Simulation summary

interfacial diffusion of Zn at the Ru(0001)/TiN(111) coincidence interface with Ti-terminated TiN, 16:13 coincidence cell, rotation angle 13.9°, TiN strained by 0.3% and 0.3% by DFT-PBEsol (remark: the same calculation in r2SCAN missed its lab check; an idealized interface) -> activation energy for migration of the Zn–vacancy pair on Ru sites along [2-1-10] 2.20 eV, activation energy for migration of the Zn–vacancy pair on Ru sites along [01-10] 2.20 eV